DFT results

formula	space group	case	theory	remark	result
AlH2(CH2CHCH2) adsorbed on Al/Rh-terminated RhAl(110)	-	-	rev-vdW-DF2	this method missed its lab check on binding energies	harmonic free energy of adsorption at 10 Pa and 200 °C -1.99 eV; harmonic free energy of adsorption at 10 Pa and 300 °C -1.74 eV; harmonic free energy of adsorption at 10 Pa and 400 °C -1.49 eV
pristine Mo(110)	-	reaction benzotriazole → C6H4N3* + H* (by C-H scission), supercell area of 1.12 nm²	optB88-vdW//r2SCAN+rVV10	r2SCAN+rVV10 missed its lab check on barriers	ΔE‡ (from the adsorbed state) 0.77 eV; saddle-point energy relative to the isolated reactants -2.72 eV
hexagonal La$_{2}$O$_{3}$	P$\bar{3}$m1	substitutional cobalt impurity at the lanthanum site, most stable geometry for each charge state	r²SCAN	the supercell may bias an open shell's anisotropy; not checked against measurements	lowest principal value of the elastic dipole tensor for q = -1, E$_{F}$ = E$_{VBM}$ (positive = expansive) -5.1 eV; intermediate principal component of the defect elastic dipole in charge state -1, Fermi energy at the valence-band maximum, positive for a defect that expands the host -4.9 eV; largest principal elastic dipole component, q = -1, Fermi level referenced to and set at the VBM (positive sign for lattice dilation) -0.7 eV
Ti(NMe2)4 adsorbed on bare MgO(100)	-	adsorbed without dissociation, 0.71/nm²	r2SCAN+rVV10	-	minimum N-Mg distance between adsorbate N and surface Mg 2.32 Å; minimum Ti-O distance between adsorbate Ti and surface O 2.19 Å; largest Ti-N bond length change, adsorbed minus free molecule 0.138 Å; largest C-N bond length change, adsorbed minus free molecule 0.020 Å; largest C-H bond length change, adsorbed minus free molecule -0.012 Å
the aqueous oxidation of the Ge-Si bond of GeH2(SiH3)-SiH3 (a cluster model of SiGe) by HO2⁻	-	3 further explicit waters, etchant at 1 mol/L, multistep oxidation	ωB97M-V/SMD//B3LYP-D4	this method missed its lab check; ωB97M-V's barriers for Ge and SiGe are far above those from measured etch rates	gas-phase electronic term ΔE‡_gas of the Gibbs energy of activation at 25 °C -89.7 kJ/mol; ΔΔG‡_solv (continuum model, 25 °C) 81.6 kJ/mol; contribution of the zero-point energy change to the free energy of activation at 25 °C 3.2 kJ/mol; ΔH‡_thermal (25 °C, excl. ZPE) 1.8 kJ/mol; −TΔ‡S (25 °C) 47.2 kJ/mol
gas-phase reaction SnCl2(NH3) → SnCl2 + NH3	-	-	CCSD(T)//PBE0-D3(BJ)	not checked against measurements	reaction enthalpy for bond cleavage at 298 K 85.5 kJ/mol
reaction CCHC* → CHC* + C* on Ru(0001) precovered with 3.9 CN per nm²	-	A = 1.02 nm²	harmonic transition-state theory on RPBE//rev-vdW-DF2	-	log10 of the reverse rate constant in s⁻¹ at 300 °C, per site at unit coverages 6.0
the gas-phase reaction SnH2I2 → SnHI2 + H	-	-	r2SCAN-D4//PBE0-D3(BJ)	-	reaction enthalpy for bond cleavage at 298 K 270.7 kJ/mol
non-crystalline InGaZnO$_{4}$	-	O atom (bonded to 2 In, 1 Ga and 1 Zn at 1.89 to 2.37 Å), pristine, quenched model 7	r2SCAN with semicore states	such values missed their lab check; a learned potential made the glass	C_Q(¹⁷O) -2.62 MHz
SiF$_{4}$(ads) on TiN(111) with oxygen termination (1 ML, next nitrogen sites) and an H:O ratio of 1:3 in the terminating layer, H being bound to O	-	adsorbed without dissociation, 1.08/nm²	r2SCAN+rVV10	an idealized termination	O-H(surf)···F hydrogen bond length (shortest, H···F) 2.02 Å; largest Si-F bond length change, adsorbed minus free molecule 0.005 Å
H interstitial in amorphous In-Ga-O (In:Ga = 2:1)	-	structure 1, 180 atoms per cell	DD-PBE0 + transition-state theory with r2SCAN prefactors	a learned potential made the glass; the activation energy is too high, to judge by measurements	log₁₀ D$_{q}$ (cm² s⁻¹), q = +1, at 100 °C -18.4; log₁₀ D$_{q}$ (cm² s⁻¹), q = +1, at 200 °C -14.8; log₁₀ D$_{q}$ (cm² s⁻¹), q = +1, at 300 °C -12.5; log₁₀ D$_{q}$ (cm² s⁻¹), q = +1, at 400 °C -10.9
the reaction WOCl2* → WCl2* + O* on Si-terminated tetragonal WSi2(112)	-	-	RPBE//rev-vdW-DF2	-	activation energy from the adsorbed reactant 0.61 eV
bare W(110)	-	reaction toluidine → C7H8N* + H* (by C-H scission; toluidine = p-toluidine), 1.13 nm² cell, gas at 10 Pa	transition-state theory on r2SCAN+rVV10	this method missed its lab check on sticking probabilities	log10(r$_{net}$ / s⁻¹) per site at 150 °C, competing reactions neglected 4.4; log10(r$_{net}$ / s⁻¹) per site at 250 °C, competing reactions neglected 4.3; log10(r$_{net}$ / s⁻¹) per site at 350 °C, competing reactions neglected 4.3; log10(r$_{net}$ / s⁻¹) per site at 450 °C, competing reactions neglected 4.3
β-Si$_{3}$N$_{4}$	-	complex of a missing nitrogen atom and a substitutional phosphorus impurity at the silicon site, charge -1, spin 1/2, on the N site with 3 Si at a mean 1.74 Å, about C1 symmetry, nucleus: N with 3 Si at 1.72 to 1.81 Å, 3.3 Å from the atom with the most spin	PBEsol on HSE06 geometries	this charge is never the stable one	a$_{iso}$(¹⁴N) 31.0 MHz; axial part b of the ¹⁴N hyperfine interaction (A∥ = a$_{iso}$ + 2b) 1.51 MHz; ¹⁴N nuclear quadrupole coupling constant -2.13 MHz; spin density integrated over the atom's Voronoi cell 0.047 electrons
wurtzite AlN with Be on 12.5% of the cation sites and Zr on 12.5% of the cation sites	-	stress-free, one quasi-random Al36Be6Zr6N48 cell, single domain	r2SCAN+rVV10	not checked against measurements; linear only in small strains	second-order elastic constant C11 342 GPa; second-order elastic constant C12 146 GPa; second-order elastic constant C13 119 GPa; second-order elastic constant C33 255 GPa; second-order elastic constant C44 109 GPa
amorphous InZnO_x (In/Zn = 1/1)	-	O atom (bonded to 3 In and 1 Zn at 1.90 to 2.58 Å), pristine, quenched model 3	HSE06 on r2SCAN geometries	such values missed their lab check; a learned potential made the glass; the sign means little, as η is near 1	C_Q(¹⁷O) 2.97 MHz